DFT results

wurtzite-type Al0.67Sc0.33N with lanthanum substituted on 16.7% of the cation sites, (0001) film, biaxial strain ε = +2%, one Al24Sc16La8N48 quasirandom cell, no domain walls by DFT-LDA (remark: not checked against measurements) => e33 2.78 C/m², e31 -0.66 C/m², e15 -0.38 C/m², substrate-clamped piezoelectric coefficient (e31,f) -2.60 C/m²
wurtzite AlN with 16.7% Ca and 16.7% Si on the cation sublattice, (0001) film, biaxial strain ε = -1%, one Al32Ca8Si8N48 quasirandom cell, no domain walls by r²SCAN (remark: not checked against measurements; functionals disagree widely) => e33 0.56 C/m²
Zr-doped wurtzite Al0.75Sc0.25N with Zr on 6.25% of cation sites and charge-compensating vacancies on 2.08% of cation sites, (0001) film, biaxial strain ε = -1%, one Al32Sc12Zr3N48 quasirandom cell, no domain walls by r²SCAN+rVV10 (remark: not checked against measurements) => e33 2.51 C/m², e31 -0.70 C/m², e15 -0.29 C/m², substrate-clamped piezoelectric coefficient (e31,f) -2.09 C/m²
orthorhombic Pca2₁ HfO2, biaxially strained (-1%) (011) film, monodomain state, direction 1 the long axis and direction 3 the polar axis, with P measured from fluorite by r²SCAN (remark: not checked against measurements) => e33 -1.23 C/m², e31 -1.39 C/m², e32 -1.33 C/m², e15 -0.16 C/m², e24 0.70 C/m²
wurtzite-type GaN with gadolinium substituted on 50% of the cation sites, zero stress, single Ga24Gd24N48 SQS, monodomain state by r²SCAN (remark: not checked against measurements) => e33 2.14 C/m², e31 -0.60 C/m², e15 -0.12 C/m², substrate-clamped piezoelectric coefficient (e31,f) -2.00 C/m²
wurtzite Al0.75Sc0.25N with In on 4.17% of the cation sites, stress-free, one quasi-random Al34Sc12In2N48 cell, single domain by r²SCAN (remark: not checked against measurements) => e33 2.04 C/m², e31 -0.67 C/m², e15 -0.27 C/m², substrate-clamped piezoelectric coefficient (e31,f) -1.67 C/m²
polar orthorhombic (Pca21) ZrO2 with N on 3.12% of the anion sites and compensating vacancies on 1.56% of the O sites, stress-free, Zr32O61N2 cell, single domain, axis 1 the long one and 3 along the polarization as counted from fluorite by r²SCAN+rVV10 (remark: not checked against measurements) => e33 -1.26 C/m², e31 -1.32 C/m², e32 -1.66 C/m², e15 -0.18 C/m², e24 0.71 C/m²
polar orthorhombic (Pca21) Hf0.5Zr0.5O2 with Ge on 6.25% of the cation sites and uncompensated vacancies on 3.12% of the O sites, stress-free, one quasi-random Hf15Zr15Ge2O62 cell, single domain, axis 1 the long one and 3 along the polarization as counted from fluorite by DFT-LDA (remark: not checked against measurements; functionals disagree widely) => e33 -2.25 C/m²